Simulation summary

At the r²SCAN with independent particles and HSE06's gap, at long wavelengths level, BaNb$_2$O$_4$ in Pbcm, orthorhombic (gap: HSE06, wavelength: 589, thickness: 500) shows a long-wavelength refractive index (IPA) of 2.79 and a long-wavelength birefringence in the independent-particle approximation of 0.686.

According to r²SCAN+rVV10 with independent particles and G0W0's gap, at long wavelengths, RbNaTiO3 in C2/c (gap: G0W0, wavelength: 589, thickness: 500) has a long-wavelength refractive index (IPA) of 1.76 and a long-wavelength birefringence in the independent-particle approximation of 0.084.

According to r²SCAN with independent particles and G0W0's gap, at long wavelengths, HfSnS3 in Pnma (gap: G0W0, wavelength: 589, thickness: 500) has a long-wavelength refractive index (IPA) of 2.68 and a long-wavelength birefringence in the independent-particle approximation of 0.116.

At the r²SCAN+rVV10 with independent particles and HSE06's gap, at long wavelengths level, S$_3$O$_8$ in P1, triclinic (gap: HSE06, wavelength: 589, thickness: 500) shows a long-wavelength refractive index (IPA) of 1.64 and a long-wavelength birefringence in the independent-particle approximation of 0.130.

According to r²SCAN with independent particles and HSE06's gap, at long wavelengths, K$_3$CuAu$_2$As$_2$ in C2/m, monoclinic (gap: HSE06, wavelength: 589, thickness: 500) has a long-wavelength refractive index (IPA) of 2.83 and a long-wavelength birefringence in the independent-particle approximation of 0.349.

According to r²SCAN with independent particles and HSE06's gap, at long wavelengths, MgIn$_2$Se$_4$ (magnesium indium selenide) in P-1, triclinic (gap: HSE06, wavelength: 1550, thickness: 500) has a long-wavelength refractive index (IPA) of 2.49 and a long-wavelength birefringence in the independent-particle approximation of 0.067.

At the r²SCAN with independent particles and r²SCAN's gap, at long wavelengths level, cubic perovskite cesium cadmium fluoride (gap: own, wavelength: 589, thickness: 500) shows a long-wavelength refractive index (IPA) of 1.61 and a long-wavelength birefringence in the independent-particle approximation of 0.000.

According to r²SCAN with independent particles and HSE06's gap, at long wavelengths, LiYSe$_2$ in Cm, monoclinic (gap: HSE06, wavelength: 589, thickness: 500) has a long-wavelength refractive index (IPA) of 2.46 and a long-wavelength birefringence in the independent-particle approximation of 0.067.